First-principles data

At the r²SCAN level, Ba2Ca2Au4BiSb3 (Cm) shows a mean distance from Sb to its 3 nearest neighbours of 2.736 Å and a mean distance from Bi to its 3 nearest neighbours of 2.815 Å.